Q: What does PBEsol ΔSCF on r2SCAN+rVV10 geometries give for a surface Ti atom (bonded to 5 O, and to O of the adsorbate; 2.7 Å below the adsorbate-free surface's top heavy atom; one of 2 alike) beside intact adsorbed RuO4 on chlorinated rutile TiO2(110), with 2.6 terminal Cl and 2.6 bridging Cl per nm² (coverage 0.87 × 10¹⁴ cm⁻²) (remark: its lab check passed, but had no case like this; its calibration, in a metal, may not carry over; less sure, as electrons probably drifted into a level that the hole pulls down; less sure for a transition metal in a compound)?
A: The core-level Ti 2p3/2 binding energy (from the vacuum level of the adsorbate-free surface, calibrated to one measured line) is 463.64 eV.